{"formula": "triclinic Au₈Ca₃Si₃", "sg": "P1̄, triclinic", "case": "Pd_Au (site 4 of 4), substituted fraction x = 1/16", "xc": "HSE06", "near-Fermi-level density of states (DOS, window half-width ≈ 0.4 eV) [states/eV per atom]": 0.306}
{"formula": "tetragonal PdIrHf₄", "sg": "P4/mcc, tetragonal", "case": "Ni_Pd, substituted fraction x = 1/4", "xc": "TM", "near-Fermi-level density of states (DOS, window half-width ≈ 0.4 eV) [states/eV per atom]": 1.108}
{"formula": "trigonal AlZnPd₄Zr₂", "sg": "P3̄m1, trigonal", "xc": "AM05", "near-Fermi-level density of states (DOS, window half-width ≈ 0.4 eV) [states/eV per atom]": 0.588}
{"formula": "trigonal RhZrAs", "sg": "P31m, trigonal", "case": "neutral Hᵢ, 27 atoms per supercell", "xc": "PBEsol", "near-Fermi-level density of states (DOS, window half-width ≈ 0.4 eV) [states/eV per atom]": 0.516}